compound & method & remark & average altermagnetic spin splitting (HSE06) [eV] \\
\hline
perovskite dysprosium chromite & a study of an altermagnet's splitting in HSE06 (with r²SCAN+U's k-mesh correction) & from a coarse k-mesh & 0.020 \\